Hg2Be4Se3Te3 (P3m1); LDA (remark: doubtful: it includes the strain energy of another functional's geometry); formation energy per atom -0.33 eV per atom
Sr₄CaHg (P4/mmm, no. 123); PET-OMAD-S (machine-learned potential); formation energy per atom -0.19 eV per atom